Computed values

| crystal | space group | theory | remark | B/G | P-wave velocity V$_{P}$ [km s⁻¹] | transverse wave speed c$_{T}$ [km s⁻¹] | average sound velocity [km s⁻¹] | θ$_{Debye}$ [K] | minimum phonon thermal conductivity [W m⁻¹ K⁻¹] |
|---|---|---|---|---|---|---|---|---|---|
| ZnMnTeO6 | P-31c | r2SCAN+U | - | 2.27 | 6.36 | 3.35 | 3.75 | 506 | 1.5 |
| tetragonal MgPdPt$_{2}$ | No. 123 | r²SCAN | metallic, and in good metals electrons carry most of the heat | 2.85 | 4.34 | 2.12 | 2.38 | 287 | 0.78 |
| monoclinic MnO$_{8}$TaZr$_{2}$ | No. 12 | r2SCAN+U | - | 2.10 | 7.26 | 3.91 | 4.37 | 567 | 1.6 |
| hexagonal PtRu$_{3}$ | No. 187 | r²SCAN | metallic, and in good metals electrons carry most of the heat | 2.11 | 5.88 | 3.17 | 3.54 | 437 | 1.2 |
| monoclinic Cr$_{2}$Ni$_{5}$Rh$_{2}$ | No. 12 | r²SCAN | metallic, and in good metals electrons carry most of the heat | 1.97 | 5.94 | 3.27 | 3.64 | 477 | 1.3 |
| SrCr3(BO3)4 | R32 | r2SCAN+U | metallic, and in good metals electrons carry most of the heat | 2.33 | 8.29 | 4.33 | 4.85 | 673 | 2.1 |
| tetragonal AuNbRu$_{2}$ | No. 123 | r²SCAN | metallic, and in good metals electrons carry most of the heat | 1.80 | 5.84 | 3.30 | 3.67 | 442 | 1.1 |
| tetragonal La$_{2}$OPt$_{2}$Sc$_{2}$ | No. 139 | r²SCAN | metallic, and in good metals electrons carry most of the heat | 3.72 | 3.95 | 1.76 | 1.98 | 215 | 0.55 |
| tetragonal Cu$_{2}$HfMnS$_{4}$ | No. 121 | r²SCAN | - | 3.93 | 4.46 | 1.94 | 2.20 | 240 | 0.63 |
| Bi2NiMnO6 | R3 | r2SCAN+U | - | 2.04 | 4.91 | 2.67 | 2.98 | 390 | 1.1 |
| monoclinic AuLi$_{5}$O$_{4}$ | No. 12 | r²SCAN | - | 1.87 | 5.50 | 3.08 | 3.42 | 471 | 1.4 |
| Ba3Mn2TaO9 | C2/m | r2SCAN+U | - | 1.54 | 6.30 | 3.71 | 4.11 | 523 | 1.4 |